Computed values

With DD-r2SCAN, we obtain for Hf on In's site next to a vacancy of O in bixbyite In2O3 (space group Ia-3) (on the In site with 6 O neighbours at a mean 2.19 Å, net spin 0 μB at charge +3 and 1 μB at charge +2) (remark: the pair isn't bound at some charges; such values missed their lab check) an optical ionization energy (vertical) for electron detrapping from charge +2 of 1.58 eV.